Formula; System; Method; Remark; Mean Born dynamical charge of oxygen in the a direction [e]; Mean Born effective charge Z*_bb of O [e]; avg. O Born effective charge (BEC, cc component) [e]
perovskite BaTiO3 with 4 La for Ba and 4 Al for Ti in 8 formula units; one quasi-random cell, stress-free, space group Cc, pseudocubic axes a ≤ b ≤ c; PBEsol on r2SCAN+rVV10 geometries; not checked against measurements; -2.81; -2.81; -2.82
perovskite SrHfO3 with 1 Bi for Sr and 1 Na for Sr in 8 formula units; lowest arrangement found, stress-free, space group P1, pseudocubic axes a ≤ b ≤ c; PBEsol on r2SCAN+rVV10 geometries; "not checked against measurements; functionals give different space groups"; -2.79; -2.73; -2.73